First-principles data

formula	space group	method	V/N [Å3/atom]
monoclinic Ca2ZrSnN4 (calcium zirconium tin nitride)	P2/m	r²SCAN	13